Calculated properties

crystal; case; functional; remark; reaction energy (each species adsorbed separately) [eV]
reaction Ir(cod)(Cp)* + O* → Ir(cod)* + cyclo[CH(O)CHCHCHCH]* on Ir(100); cod: 1,5-cyclooctadiene; optB88-vdW//rev-vdW-DF2; this method puts whole depositions too far uphill; -3.20